Simulation summary

| Formula | Space group | Case | Theory | Remark | Result |
|---|---|---|---|---|---|
| 4H-SiC(0001) slab whose top Si atoms each carry one F | - | etch step (*C)3SiF + F(g) → (*C)2SiF2 + *C• (F• breaking the Si-C back bond, from the Si side), 0.98 nm² slab cell | HSE06-D3(BJ)//r2SCAN+rVV10 with a ωB97M-V cluster correction | r2SCAN+rVV10 missed its lab check on barriers; on the hexagonally stacked one of this polytype's two terraces; semilocal DFT tends to lower or remove radicals' barriers | E_a from the adsorbed state 0.78 eV; transition state energy with respect to the separated reactants 0.75 eV; E_b,rev 1.96 eV |
| porous organosilica glass (SiCOH) with Me/Si = 2/3 (simulation cell: Si₂₇C₁₈O₄₅H₅₄) | - | reaction Si-O + CH3OH → Si-OCH3 + H-O of one molecule with one Si-O bond, site selected as typical, Si–O distance 1.61 Å, first shell of 4 O for the attacked Si and 2 Si for the leaving O, Si–O–Si = 143° | PBE0-D3(BJ) on r2SCAN+rVV10 geometries | the glass is a bond-switching model; the highest of 2 saddles | theoretical zone-center band gap of the transition-state supercell 7.04 eV |
| monoclinic zirconium oxide | P2₁/c | complex formed by O-site N and O-site F (NO–FO), charge -1, spin 1/2, on the O site with 4 Zr at a mean 2.21 Å and the O site with 3 Zr at a mean 2.09 Å, about C1 symmetry, nucleus: F with 3 Zr at 2.18 to 2.31 Å, part of the defect, 2.18 Å from the atom with the most spin | HSE06 | in a test radical the isotropic part was over 25% off the all-electron value | ¹⁹F principal hyperfine coupling constant (smallest in magnitude) 2.32 MHz; ¹⁹F hyperfine A-tensor eigenvalue with the second-largest absolute value 3.47 MHz; largest-magnitude ¹⁹F HFC tensor principal component 24.2 MHz; core-polarisation correction to a_iso(¹⁹F) -2.90 MHz |
| a-InGaZnO (In:Ga:Zn = 4:1:1) | - | O atom (bonded to 4 In; to 3 In without the defect; 3.79 Å from the defect) at interstitial H (charge +1; as a hydroxyl; nearest metals Zn at 2.3 Å, Ga at 2.5 Å, In at 2.6 Å, In at 3.4 Å and In at 3.4 Å) | r2SCAN | such values missed their lab check; a learned potential made the glass; includes a lasting rearrangement of the glass | ¹⁷O quadrupolar coupling constant C_Q 1.80 MHz; quadrupolar asymmetry parameter η_Q 0.37 |
| wurtzite ZnO | P63mc | Cu on Zn's site next to Na on Zn's site, charge 0, spin 1, about Cs symmetry, nucleus: Zn with 4 O at 1.96 to 1.97 Å, 3.25 Å from the atom with the most spin, mean of 2 alike | HSE06 | the isotropic part lacks core polarization | ⁶⁷Zn isotropic hyperfine interaction A_iso -3.84 MHz; Zn-67 anisotropic HFCC A_dip (A∥ = A_iso + 2A_dip) 0.47 MHz |
| ferroelectric Pca2_1 ZrO₂(001) film sandwiched between Pt(110) electrodes under short-circuit conditions | - | 8 cation planes thick, fcc Pt strained to fit the film, abrupt single-domain model, polarization counted from cubic fluorite, polarized from bottom to top, with one O moved from the film's outermost layer into the electrode at the top interface, one per 80 Å², neutral cell | PBEsol on r2SCAN+rVV10 geometries | the same calculation in r2SCAN+rVV10 missed its lab check; the electrode is strained by up to 5.3%; an electrode reconstructed; the defect may be spread over several sites; includes a change in the film far from the defect | energy cost of moving the O atom from the film into the electrode 2.93 eV |
| bare rutile SnO2(110) | - | ordered monolayer of the phosphonic acid C11H25O3P (R-PO(OH)2 → RPO3H* + H*, R = undecyl, H* on a surface anion), 4.66 molecules per nm², 2 per cell | rev-vdW-DF2 | this kind of calculation missed its lab check; sensitive to the slab's thickness; such changes were mostly too negative; not every molecule is bonded to the surface; a proton has passed between the heads, so the equation gives their average form | surface-dipole contribution to the work function change on coating (vacuum-level step, no band bending) -1.46 eV |
| In-Ga-O in the amorphous phase (In:Ga at. ratio 1:1) | - | O atom (bonded to 3 In and 1 Ga; to 3 In without the defect; 2.19 Å from the defect) at an O vacancy holding two H (charge 0; as two H on metals; the missing O was bonded to 2 In and 1 Ga; nearest metals Ga at 1.7 Å, In at 2.2 Å, In at 2.2 Å, In at 3.6 Å and Ga at 3.7 Å) | HSE06 on r2SCAN geometries | such values missed their lab check; a learned potential made the glass | ¹⁷O quadrupolar coupling constant C_Q 2.05 MHz |
| 2H-molybdenum(IV) selenide | - | Co interstitial (Coᵢ) | HSE06 | a lower state may be missing; a charge may not be stable; this method missed its lab check on levels | 300 K emission peak width (FWHM) for capture of a VBM hole by the 0 charge state 0.18 eV |
| amorphous SiOₓ with x = 1.75 (modelled as Si40O70) | - | one NH3 molecule, at one cell's lowest site, centred 2.49 Å from the nearest atom of the undisturbed glass, closest contact H to O 2.21 Å | r2SCAN+rVV10 | not checked against measurements; the glass is a bond-switching model | dissolution energy (referenced to the free gas, negative if favorable) -0.69 eV; zero-point energy correction to the solution energy 0.12 eV |
| reaction Ir(C2H4)2(Cp)* → Ir(C2H4)(Cp)* + C2H4* on Ir(111) precovered with 7.4 O per nm² | - | slab cell with a surface area of 1.61 nm² | RPBE//rev-vdW-DF2 | the barrier may be far too high, as the path may not begin at the reactant's lowest pose; DFT didn't follow the whole path; the clean surface's value is doubtful | transition-state destabilization relative to the clean surface, both energies referenced to the gas (positive = less stable) 0.08 eV |
| aqueous-phase reaction of Ga(OH)₂(NHGaCl₂(H₂O))(H₂O) with H₂O to give Ga(OH)₂(NH₂)(H₂O) and GaCl₂(OH)(H₂O) | - | non-ionized species at 1 mol·L⁻¹ in pure water, solvent not modeled explicitly | LC-ωPBE-D3(BJ)/SMD//B3LYP-D4 | checked against only a few measurements | reaction free energy at 25 °C 2.7 kJ/mol |